First-principles data

[PBE] ordered TiNCl0.5Br0.5, neutral Va_Ti center (site 2 of 2) in a sheet, 24-atom cell, from the pure elements: energy of formation = 11.14 eV
[PBE] tetragonal Sc4YN5(1 1 0) surface [I4/m], 10.2 Å film: ionization potential (IP) = 3.86 eV
[PBEsol] orthorhombic GaHf2Si(1 0 0) surface [Pmn21], 7.4 Å film: density of states within about 0.2 eV of the Fermi energy = 0.603 states/eV per atom
[MACE-MPA-0 (machine-learned potential)] NiPtCo2O4 [P2/m]: cell volume per atom = 10.6 Å³ per atom
[PBE+D3] orthorhombic ordered Sn0.5Si0.5O2 [Cmmm], neutral O_i center, 24-atom cell, from the pure elements (remark: doubtful: it includes the strain energy of another functional's geometry): energy of formation = 1.84 eV
[PBEsol] rhombohedral SnSc2PbO6 [R3]: calculated E_gap = 2.25 eV
[SevenNet-l3i5 (machine-learned potential)] monoclinic NiPtRu2(0 1 0) surface [C2/m], 5.4 Å film: surface energy per unit area = 2.16 J m-2
[PBEsol] GeSi5 [Imm2], neutral Ge vacancy, 30-atom cell, Si-rich: energy of formation = 3.51 eV
[PET-OMat-S (machine-learned potential)] alpha-trigermanium tetranitride, neutral Va_N center (site 4 of 4), 28-atom cell, N-rich: energy of formation = 2.43 eV
[revTPSS] C15 CaAl2 [Fd-3m], neutral Al-on-Ca antisite, 24-atom cell: density of states within about 0.4 eV of the Fermi energy = 0.504 states/eV per atom
[PBE+D3(BJ)] monoclinic ordered In0.5Ga0.5Se [Cm]: length of lattice vector a = 16.48 Å, lattice parameter b = 3.900 Å, lattice constant c = 6.804 Å, density = 5.258 g cm⁻³, average nearest-neighbor distance ⟨d_NN⟩ = 2.531 Å, interaxial angle β in the conventional cell = 98.29 °
[LDA] InAl3As4 [I4/mmm], (100) surface, 10.7 Å film: density of states within about 0.2 eV of the Fermi energy = 0.492 states/eV per atom
[LDA] epsilon-gallium monotelluride, nanosheet, 3 layers: CBM depth below vacuum = 4.28 eV
[PBE] 2H-Si0.5Ge0.5(11-20) surface, 9.9 Å film, hydrogen-capped: ionization potential (IP) = 4.64 eV
[PBEsol] Sc2InAlGaN5 [C2/m]: density = 5.854 g cm⁻³, average nearest-neighbor distance ⟨d_NN⟩ = 2.156 Å, length of lattice vector a = 25.30 Å, lattice parameter b = 3.105 Å, lattice constant c = 5.378 Å, interaxial angle β in the conventional cell = 94.06 °
[PBEsol] triclinic Ge2BiSbTe5 [P1], neutral Bi_i center, 36-atom cell: calculated energy of the lowest unoccupied state relative to the highest occupied state = 0.000 eV